formula	symmetry	functional	conduction-band effective mass [mₑ]
IrAlS	Pmn21, #31	mBJ	0.70
Al3GaP2AsSb	Pmm2, #25	PBEsol+D3(BJ)-ATM+SOC	0.27
ScVO4	Cmcm, #63	GGA-PBEsol	1.07
Cu3Y3SeS5	P31m, #157	SOGGA	0.13
MgBeZn2Se4	R3m	GGA-PBEsol	0.14
Cs4KCuO2Te	P4/mmm, #123	GGA-PBEsol	0.42
Mg2CdZnSe4	Amm2, #38	r²SCAN	0.17
CaZnGeS4	I-4, #82	HSE	0.48